First-principles data

B replacing C (BC) in CuC2N2S2 in No. 2 (12.5% B) was studied in PBE+D3(BJ) (remark: doubtful: the average over energy may be far from the value at the Fermi level itself, and can even change the other way), where its density of states within about 0.4 eV of the Fermi level equals 0.329 states/eV per atom.
Within TPSS, TiTaGeSi3 in No. 5 is found to have a density of states within about 0.4 eV of the Fermi level of 0.280 states/eV per atom.